First-principles data

compound	space group	case	functional	remark	highest-frequency Γ mode without LO–TO splitting [cm⁻¹]
Mg₃GaN	No. 221	-	LDA	without LO-TO splitting	521
KLaPo₂	No. 194	-	PET-MAD-S 1.6 (machine-learned potential)	without LO-TO splitting	145
CaGa2As2	R-3m	-	r²SCAN	without LO-TO splitting	283
NiPt	No. 123	in the RuPt lattice	HSEsol	without LO-TO splitting	193